Li4Cs2PSb (Pmm2, no. 25) was studied in r²SCAN, where its lowest optical phonon at the zone centre (negative if imaginary) equals 27.18 cm⁻¹.